Calculated properties

Crystal, Symmetry, Case, Method, Directionally averaged tensile surface stress [N/m]
MgNi2O3(O2), Cmcm, "(010) surface plane, terminated by MgO2 over O", r2SCAN, -1.1
CO2, P42/mnm, "(001) surface plane, terminated by half a layer of CO2 over CO2", r²SCAN+rVV10, 0.0
LiLa2HO3, Immm, "(011) surface plane, terminated by half a layer of LiH over O", r2SCAN, -0.2
K4HgAs2, R-3m, "(10-11) surface plane, terminated by K over K and As", r²SCAN+rVV10, 0.4
Sr2BN2I, P21/m, "(001) surface plane, terminated by SrNI over B", r2SCAN, 0.3
BiSb3S6, P21/m, "(001) surface plane, terminated by S over S and Sb", r²SCAN+rVV10, 0.1
Re2N, P63/mmc, "(0001) surface plane, terminated by half a layer of N over Re", r2SCAN, 3.4
La2GeS, I41/amd, "(101) surface, ending in LaS over LaGe", r²SCAN+rVV10, 0.3